First-principles data

We ran r2SCAN meta-GGA on the (111) surface of HoCd [Pm-3m] (ending in half a plane of Cd over Ho) and found that its vacuum work function is 3.32 eV.
When the (100) face of O4VW [Cmmm, No. 65] (top layer O, then VWO2) is calculated with r2SCAN meta-GGA, the vacuum work function is 4.79 eV.
We ran r2SCAN meta-GGA on the (001) face of Ga5Rh3 [P-1, No. 2] (top layer Ga, then Rh) and found that its vacuum work function is 4.37 eV.
We ran r2SCAN meta-GGA on the (0001) face of Au2Ba3 [R-3, No. 148] (top layer 3 Ba, then 3 Au) and found that its vacuum work function is 2.41 eV.